Q: What does DFT-r2SCAN give for Ti₆Si₂BC (C2/m)?
A: The shortest distance from Si to its first shell of neighbours is 2.617 Å and the longest distance from Si to its first shell of neighbours is 3.325 Å.

Q: What does DFT-r2SCAN give for CoNiSi2 (P21)?
A: The shortest distance from Si to its first shell of neighbours is 2.295 Å and the longest distance from Si to its first shell of neighbours is 2.759 Å.

Q: What does DFT-r2SCAN give for Ge₁₃SiC₂ (Cm)?
A: The shortest distance from Si to its first shell of neighbours is 2.343 Å and the longest distance from Si to its first shell of neighbours is 2.416 Å.